Compound & Space group & Case & Method & O site moment, m(O) [μ_B] \\
\hline
nickel & Fm-3m, cubic & atomic O_ads on the (111) face, unreconstructed vicinal (557) surface with A-type steps (close-packed, square microfacet), terrace width 12.0 Å, one O per 7.3 Å of step length, O in the hcp hollow site at the terrace center, bound to 3 terrace Ni atoms & PBEsol & 0.1 \\